Computed values

K2 Mn1 S8 Zr3 (R3m, #160) by r2SCAN+rVV10 → volume 26.6 Å³ per atom